FeCoO4 in Imm2 was studied in PBEsol, where its ρ equals 5.796 g/cm3, its mean distance to the closest neighbouring atom equals 1.827 Å, its lattice parameter along the a axis equals 6.010 Å, its b-axis length equals 6.032 Å, its lattice constant c equals 5.651 Å and its mean Co-site bond distance (CN = 6) equals 1.842 Å.
Ti6C5Se in C2/m was studied in r2SCAN, where its ρ equals 5.199 g/cm3, its mean distance to the closest neighbouring atom equals 2.123 Å, its lattice parameter along the a axis equals 5.528 Å, its b-axis length equals 9.541 Å, its lattice constant c equals 5.489 Å and its angle between the a and c axes of the conventional cell equals 109.9 deg.
Within r2SCAN+D3(BJ), V2MoSe6 in P-1 (ordered, space group P-1) is found to have a ρ of 6.139 g/cm3, a mean distance to the closest neighbouring atom of 2.437 Å, a lattice parameter along the a axis of 6.623 Å, a b-axis length of 7.395 Å and a lattice constant c of 8.130 Å.
Within PBEsol, LaAu2CuGa2 in P-3m1 is found to have a ρ of 10.60 g/cm3, a mean distance to the closest neighbouring atom of 2.707 Å, a lattice parameter along the a axis of 4.397 Å, a lattice constant c of 6.887 Å and a mean Cu-site bond distance (CN = 12) of 2.877 Å.
Within r2SCAN, Mg2LiCd3Cu2 in C222 is found to have a ρ of 6.259 g/cm3, a mean distance to the closest neighbouring atom of 2.865 Å, a lattice parameter along the a axis of 5.767 Å, a b-axis length of 8.267 Å, a lattice constant c of 5.787 Å and a mean Li-site bond distance (CN = 12) of 2.893 Å.
Within r2SCAN, Mo2Ir3Au3 in Pmmn is found to have a ρ of 17.92 g/cm3, a mean distance to the closest neighbouring atom of 2.694 Å, a lattice parameter along the a axis of 3.951 Å, a b-axis length of 7.981 Å, a lattice constant c of 7.991 Å and a mean Ir-site bond distance (CN = 12) of 2.763 Å.
Within r2SCAN, Rh3Zn2 in R-3m is found to have a ρ of 10.54 g/cm3, a mean distance to the closest neighbouring atom of 2.638 Å, a lattice parameter along the a axis of 2.714 Å, a lattice constant c of 32.54 Å and a mean Zn-site bond distance (CN = 12) of 2.704 Å.
Within r2SCAN, RhCuIn3 in I4mm is found to have a ρ of 9.120 g/cm3, a mean distance to the closest neighbouring atom of 2.789 Å, a lattice parameter along the a axis of 3.195 Å, a lattice constant c of 18.23 Å and a mean In-site bond distance (CN = 10) of 3.002 Å.
Within PBEsol, VWFe in P4/nmm is found to have a ρ of 12.19 g/cm3, a mean distance to the closest neighbouring atom of 2.549 Å, a lattice parameter along the a axis of 3.010 Å, a lattice constant c of 8.741 Å and a mean W-site bond distance (CN = 8) of 2.658 Å.
CrPt2Al in P4/mmm was studied in r2SCAN, where its ρ equals 13.32 g/cm3, its mean distance to the closest neighbouring atom equals 2.709 Å, its lattice parameter along the a axis equals 3.998 Å, its lattice constant c equals 3.658 Å and its mean Al-site bond distance (CN = 12) equals 2.749 Å.
Within HSE06+D3, Hf4SnS9Se in P3m1 is found to have a ρ of 5.737 g/cm3, a mean distance to the closest neighbouring atom of 2.546 Å, a lattice parameter along the a axis of 3.635 Å, a lattice constant c of 30.37 Å and a mean Sn-site bond distance (CN = 6) of 2.553 Å.
double perovskite Ba2UZnO6 (+4.5% isotropic strain within the (001) plane) was studied in r2SCAN, where its ρ equals 7.206 g/cm3, its mean distance to the closest neighbouring atom equals 2.224 Å, its shortest Zn nearest-neighbour distance equals 1.945 Å, its maximum first-shell bond length around zinc equals 2.301 Å and its relative change in the (001) interplanar spacing equals -3.961 %.
Nb6WFe in Amm2 was studied in PBEsol, where its ρ equals 10.16 g/cm3, its mean distance to the closest neighbouring atom equals 2.744 Å, its lattice parameter along the a axis equals 4.490 Å, its b-axis length equals 6.400 Å, its lattice constant c equals 9.067 Å and its average distance from the Nb site to its first coordination shell equals 2.854 Å.
Ag2CdSnS2Se2 in Ama2 was studied in r2SCAN, where its ρ equals 5.216 g/cm3, its mean distance to the closest neighbouring atom equals 2.512 Å, its lattice parameter along the a axis equals 8.482 Å, its b-axis length equals 8.327 Å and its lattice constant c equals 12.06 Å.
Within HSE06, Rb3TaTe4 in I-43m (+1.2% isotropic strain within the (001) plane) is found to have a ρ of 4.349 g/cm3, a mean distance to the closest neighbouring atom of 3.010 Å, a shortest Te nearest-neighbour distance of 2.617 Å, a maximum first-shell bond length around tellurium of 2.617 Å and a relative change in the (001) interplanar spacing of -0.392 %.
Within PBEsol, AlGa in Cmcm is found to have a ρ of 4.462 g/cm3, a mean distance to the closest neighbouring atom of 2.694 Å, a lattice parameter along the a axis of 5.455 Å, a b-axis length of 5.402 Å, a lattice constant c of 4.884 Å and a mean Ga-site bond distance (CN = 5) of 2.723 Å.